DFT results

Formula  Symmetry  Theory  Surface energy [J/m²]
(310)-oriented antiperovskite InSc$_3$N surface  #221  r²SCAN  1.75